Simulation summary

Formula & Space group & Case & Functional & Remark & Result \\
\hline
CH₃CH₂CH₂C(a) → CH₃CH₂CHC(a) + H(a) on the Pt(111) facet & - & - & optB88-vdW//rev-vdW-DF2 & not checked against measurements & ΔEr (each adsorbed species calculated separately) 0.25 eV \\
gas-phase dissociation GaMe3(C2H4)⁺ → GaMe3⁺ + C2H4 & - & - & ωB97M-V//ωB97X-D3(BJ) & not checked against measurements & 0 K dissociation energy 0.64 eV \\
NiSi2 & Fm-3m & (111) top surface, current along [10-1], single crystal with fully diffuse surfaces & r2SCAN + a Boltzmann size-effect model & not checked against measurements; its bulk resistivity comes from a calculation that missed its lab check & resistivity at 295 K for a film thickness of 5 nm 28.6 micro-ohm cm; resistivity at 295 K for a film thickness of 10 nm 20.2 micro-ohm cm; resistivity at 295 K for a film thickness of 20 nm 15.7 micro-ohm cm \\
AlN(10-10), with one NH2 on each top Al and one H on each top N, after replacing 6.5 NH2 per nm² by Cl & - & simulation cell with a 0.93 nm² cross-section parallel to the surface & r2SCAN+rVV10 & - & E_VBM − E_vac for the upper half of the slab -7.04 eV; LUMO level of the upper half of the slab relative to vacuum -2.94 eV \\
scandium and tantalum co-doped Hf₀.₅Zr₀.₅O₂, monoclinic P21/c polymorph, 6.25% and 6.25% of cation sites respectively & - & 0 GPa, Hf₁₄Zr₁₄Sc₂Ta₂O₆₄ quasirandom supercell, single configuration & r2SCAN+rVV10 & - & monoclinic angle 99.2 degrees; average volume per cation 34.38 Å^3 \\
4H-SiC(0001), with one H on each top Si atom & - & etch step (*C)3SiH + F2(g) → (*C)2SiHF + *CF (F2 breaking the Si-C back bond), 0.98 nm² cell & r2SCAN+rVV10 & a ligand bridges two atoms, which the equation doesn't show; on the hexagonally stacked one of this polytype's two terraces; charges from the smooth valence density & total Bader charge of the atoms that came from the gas (after the step, with any gaseous product gone) -1.63 e \\
amorphous InGaZnO4 & - & O atom (bonded to 2 In and 1 Ga; 3.70 Å from the defect) at interstitial H (charge -1; as H on metal; nearest metals Ga at 1.8 Å, In at 2.0 Å, Ga at 2.9 Å, In at 2.9 Å and In at 3.0 Å) & HSE06 on r2SCAN geometries & such values missed their lab check; a learned potential made the glass; usually not the lowest form at this charge & nuclear quadrupole coupling constant C_Q of ¹⁷O 3.58 MHz \\
gas-phase dissociative ionization e⁻ + GaMe2(OtBu) → GaMe2 + OtBu⁺ (rearranged) + 2 e⁻ & - & - & B2GP-PLYP-D3(BJ)//ωB97X-D3(BJ) & not checked against measurements & minimum energy thermochemically required for the reaction at 0 K 10.05 eV \\
aqueous conversion of [In(C2H4NO2)2(H2O)2]⁺ (octahedral, singlet, ligand bound by 2 amine N and 2 carboxyl O) to [In(C2H4NO2)2(H2O)3]⁺ (capped octahedral, singlet, ligand bound by 2 amine N and 2 carboxyl O) & - & balanced by liquid water; ligand, in any protonation state: glycinate & r2SCAN-D4/SMD//B3LYP-D4 with no outer waters & not checked against measurements & ΔG° at 25 °C 16.2 kJ/mol \\
dangling bond on oxygen bridging two aluminum atoms, with hydrogen introduced, near the interface of an amorphous Al₂O₃ film on a single layer of MoS₂ & - & 1.7 angstroms inside the Al₂O₃ (amorphous) from interface 1 & HSE06+D3(BJ) & one site in one model; a lower structure may be missing; not checked against measurements & Eb(H) at constant q = 0 (vs. free H atom, Eb > 0 means bound) 5.57 eV; binding energy (positive if bound) relative to a free H atom (Fermi level at the VBM of monolayer MoS2) 5.57 eV; binding energy (positive if bound) relative to a free H atom (Fermi level at mid-gap of monolayer MoS2) 4.65 eV; binding energy (positive if bound) relative to a free H atom (Fermi level at the CBM of monolayer MoS2) 3.59 eV \\
amorphous In-Ga-Zn oxide (In:Ga:Zn = 1:3:2) & - & O atom (bonded to 1 In and 2 Ga; 2.45 Å from the defect) at an O vacancy holding one H (charge -1; as H on metal; the missing O was bonded to 2 In and 1 Ga; nearest metals Ga at 1.8 Å, In at 1.8 Å, In at 2.0 Å, Ga at 3.2 Å and Ga at 3.2 Å) & r²SCAN & such values missed their lab check; a learned potential made the glass; it may ionize in a larger cell; metals trap two of the electrons, and in HSE06 such forms are almost never as stable as charge +1 & nuclear quadrupole coupling constant C_Q of ¹⁷O 5.67 MHz; electric field gradient asymmetry parameter 0.48 \\
isolated neutral K–I atom pair & - & spin treatment: unrestricted, state: lowest found & scalar-relativistic CCSD(T) & unlike r2SCAN's & difference between the numbers of majority- and minority-spin electrons at 1.3 Å 0.00 \\